Computed values

We ran DFT-r2SCAN on an O atom (bonded to 1 Ga and 2 Zn; 3.75 Å from the defect) at an O vacancy holding two H (charge +2; as one H on metal and a hydroxyl; the missing O was bonded to 1 Ga and 2 Zn; nearest metals Ga at 1.8 Å, Zn at 2.5 Å, Zn at 2.8 Å, In at 3.1 Å and Ga at 3.7 Å) in low-density amorphous InGaZnO4 (4.75 g/cm³) (remark: such values missed their lab check; a learned potential made the glass) and found that its quadrupole coupling C_Q of ¹⁷O is 4.42 MHz and its field-gradient asymmetry η is 0.75.